Simulation summary

- Y₈Si₅C (I-4, no. 82), -1.2% biaxial strain in the (001) plane: PET-OMat-S (machine-learned potential) (remark: without LO-TO splitting) highest zone-center phonon 372 cm⁻¹
- Ta₈Al (I4/mmm, no. 139): DFT-r2SCAN lowest optical phonon at the zone centre (negative if imaginary) 67.05 cm⁻¹
- Ti₂Rh₂Co₃Ni (Fmmm, no. 69), -1.2% uniaxial strain along [001]: DFT-PBEsol calculated band gap 0.0 eV
- Pt₃CuAl₂ (P3m1, no. 156): PET-OMat-S (machine-learned potential) (remark: without LO-TO splitting) highest zone-center phonon 386 cm⁻¹
- TiPdRhGa (I-4m2, no. 119): DFT-PBEsol (remark: doubtful) resistivity from phonons at 300 K (in the basal plane) 73.07 μΩ cm, resistivity from phonons at 300 K (along c) 21.21 μΩ cm, electron-phonon coupling constant λ 0.138, electrons' mean free path at 300 K 10.37 nm
- Ge₂Si₇C (R3m, no. 160): DFT-PBEsol lowest optical phonon at the zone centre (negative if imaginary) 60.07 cm⁻¹
- trigonal barium disilicide, -1.5% biaxial strain in the (10-10) plane: r2SCAN+rVV10+SOC calculated band gap 0.0 eV; vs experimental value: unstrained BaSi2 (Pnma): band gap 1.3 eV
- Cd₃ZnSe₃Te (P3m1, no. 156): DFT-PBEsol calculated smallest direct gap 0.482 eV
- BaCaOTe (P6₃mc, no. 186): DFT (LDA) formation energy -2.3 eV per atom
- MgHgSi₂P₄ (I-4, no. 82): AM05 hole mass (harmonic mean over directions) 0.348 m_e
- SrLa2SnO6 (R-3), -1.5% uniaxial strain along [11-20]: PET-OMat-S (machine-learned potential) volume 16 Å³ per atom
- Cu₃AsS₄ (P-43m, no. 215), +2% uniaxial strain along [110], other dimensions held: DFT-PBEsol (remark: without LO-TO splitting) highest zone-center phonon 321 cm⁻¹
- NiP₂O₆ (nickel metaphosphate) (C2/m, no. 12): PBEsol+U magnetic moment 0.2 μB per atom
- AcSCl (F-43m, no. 216), +1% biaxial strain in the (111) plane, other dimensions held: HSE12 (remark: without LO-TO splitting) highest zone-center phonon 216 cm⁻¹
- BaAuZn₂ (R-3m, no. 166): r2SCAN+SOC formation energy -0.4 eV per atom
- Hf₄TaW₃Si₄ (I-42m, no. 121): PET-OMat-S (machine-learned potential) (remark: doubtful: the cell and its end members may not have kept one structure) energy of mixing from HfTaSi and HfWSi in the P4/nmm structure -13.80 meV/atom